Relaxed structures from a DFT study of a free-standing (110) film of 6 cation layers cut from tetragonal (P42/nmc) ZrO2; indexed on a 3.6 × 3.6 × 5.2 Å cell, at -1.5% biaxial strain, bare

They can include metastable forms, forms that only their symmetry keeps from distorting, and reference structures, such as a clean host or a free molecule. Many lattices were held, and may come from another functional. Learned potentials proposed many of the starting structures, and made any amorphous part.

A film (24 O and 12 Zr atoms), relaxed in r2SCAN+rVV10:
36
Lattice="5.0075 0 0 0 5.1258 0 0 0 29.5" pbc="T T F"
O 4.642 1.445 6.975
O 1.95 4.048 7.198
Zr 3.423 0.173 7.898
Zr 0.782 2.698 8.101
O 2.197 1.43 8.749
O 4.278 3.819 9.042
O 4.608 1.229 9.61
O 1.647 3.621 9.966
Zr 3.177 2.378 10.539
Zr 0.433 4.934 10.87
O 1.943 1.07 11.425
O 3.916 3.851 11.838
O 4.327 1.317 12.257
O 1.29 4.081 12.693
Zr 2.833 0.213 13.222
Zr 0.052 2.773 13.584
O 1.59 1.52 14.106
O 3.545 3.866 14.559
O 3.97 1.271 14.941
O 0.917 3.617 15.394
Zr 2.455 2.364 15.915
Zr 4.682 4.924 16.278
O 1.218 1.055 16.806
O 3.188 3.819 17.243
O 3.599 1.285 17.662
O 0.564 4.066 18.075
Zr 2.074 0.202 18.63
Zr 4.338 2.758 18.96
O 0.86 1.515 19.533
O 2.907 3.906 19.89
O 3.237 1.316 20.457
O 0.31 3.705 20.751
Zr 1.726 2.437 21.398
Zr 4.091 4.962 21.602
O 0.558 1.087 22.3
O 2.873 3.689 22.525
